hybrid DFT (HSE06) run on ordered CdS0.2Se0.8 in I-4 finished: formation energy = -0.77 eV/atom
PET-MAD-S 1.6 (machine-learned potential) run on AgBiSTe in P4/nmm finished: formation energy = -0.21 eV/atom
hybrid DFT (HSE06) run on ordered Ga0.2Al0.8P0.4Sb0.1As0.5 in C2 finished: formation energy = -0.58 eV/atom
hybrid DFT (HSE06) run on Ca1 Ge1 O6 Se1 in P312 finished: formation energy = -1.62 eV/atom